Computed values

We ran hybrid DFT (HSE06) on Cd$_3$O$_2$Cl$_2$ [P2$_1$/c] and found that its calculated bandgap is 2.71 eV.